Calculated properties

r2SCAN+rVV10 predicts that the etch step (*Si)2SiBr2 → the surface without it + SiBr2(g) (SiBr2 leaving; once the site has reacted with 1 Br2) on Si(100)-(2×1) surface with every surface dimer terminated by one Br per atom (1.18 nm² cell) (remark: includes the strain of a crowded layer; one ligand starts as a bridge to another atom; other bonds change too) has a Si-Si distance at the transition state (a bond that the reaction breaks, shorter of two) of 2.53 Å, a Si-Si distance at the transition state (a bond that the reaction breaks, longer of two) of 3.67 Å and a lower bound on the imaginary frequency of the transition state of 18 cm-1.